We ran r²SCAN on Sn₄Ni₂La₃ [C2/m, no. 12] and found that its shear modulus is 30.7 GPa, its Young's modulus is 80.5 GPa, its Poisson ratio is 0.31, its density is 7.33 g/cm³, its hydrostatic bulk modulus is 70.0 GPa and its universal anisotropy index is 1.6.

We ran r²SCAN on AlTi₂ [Cmcm, no. 63] and found that its shear modulus is 68.6 GPa, its Young's modulus is 170 GPa, its Poisson ratio is 0.24, its density is 4.08 g/cm³, its hydrostatic bulk modulus is 109 GPa and its universal anisotropy index is 0.22.

We ran r²SCAN on Ga₄Cu₃MnY₂ [P4̄m2, no. 115] and found that its shear modulus is 44.9 GPa, its Young's modulus is 117 GPa, its Poisson ratio is 0.30, its density is 6.78 g/cm³, its hydrostatic bulk modulus is 97.6 GPa and its universal anisotropy index is 0.35.

We ran r²SCAN on Ga₂InNi [Cmcm, no. 63] and found that its shear modulus is 44.9 GPa, its Young's modulus is 117 GPa, its Poisson ratio is 0.30, its density is 7.99 g/cm³, its hydrostatic bulk modulus is 97.8 GPa and its universal anisotropy index is 0.87.

When Y₃P₂S [Immm, no. 71] is calculated with r²SCAN, the shear modulus is 65.5 GPa, the Young's modulus is 159 GPa, the Poisson ratio is 0.21, the density is 4.47 g/cm³, the hydrostatic bulk modulus is 93.1 GPa and the universal anisotropy index is 0.49.

When Dion–Jacobson perovskite Nb₃Sr₂RbO₁₀ is calculated with r²SCAN, the shear modulus is 32.8 GPa, the Young's modulus is 88.7 GPa, the Poisson ratio is 0.35, the density is 4.93 g/cm³, the hydrostatic bulk modulus is 91.7 GPa and the universal anisotropy index is 16.

We ran r²SCAN on GaCaGe [P6₃/mmc, no. 194] and found that its shear modulus is 38.7 GPa, its Young's modulus is 93.9 GPa, its Poisson ratio is 0.21, its density is 4.56 g/cm³, its hydrostatic bulk modulus is 50.7 GPa and its universal anisotropy index is 0.76.

We ran r²SCAN on Zr2Ru5GeSi2 [P4/mbm] and found that its shear modulus is 101 GPa, its Young's modulus is 263 GPa, its Poisson ratio is 0.30, its density is 9.08 g/cm³, its hydrostatic bulk modulus is 223 GPa and its universal anisotropy index is 0.13.